amorphous HfO2 with 6.7 OH per nm², recoil ejection of O from the surface, kick along the outward normal to the O atom, which has 3 O-Hf bonds to the surface and lies 3.17 Å below the highest atom, 1.19 nm² cell at 0 K by r²SCAN (remark: a learned potential made the glass; on a coarse k-mesh that may miss the band edges) → computed slab E_g before the momentum kick 4.29 eV
phosphorus(001) surface in Cmce, black-phosphorus-type structure, axes a < c < b, 17.9 Å slab, relaxed in the 1×1 cell, cut between atomic planes 0.76 Å apart by r²SCAN+rVV10 (remark: on a k-mesh that may miss the band edges) → computed slab E_g (incl. surface states) 0.00 eV
α-quartz SiO2(0001) with 9.7 geminal silanols per nm² after addition of 0.7 HF per nm², recoil ejection of H2O from the surface, kick along the outward normal to the group H2O as a whole, which has no covalent bonds to the surface and whose O lies 0.68 Å below the highest atom, 1.44 nm² cell at 0 K by r²SCAN (remark: on a coarse k-mesh that may miss the band edges) → computed slab E_g before the momentum kick 6.43 eV
rearranged amorphous Al2O3 with OH, then modified by replacing OH with F (5.4 per nm²), recoil ejection of AlF from the surface, kick along the outward normal to the group AlF as a whole with ligands that it shared with its neighbours, which has 3 Al-O and 1 F-Al bonds to the surface and whose Al lies 2.24 Å below the highest atom, 1.11 nm² cell at 0 K by r²SCAN (remark: a learned potential made the glass; on a coarse k-mesh that may miss the band edges) → computed slab E_g before the momentum kick 4.40 eV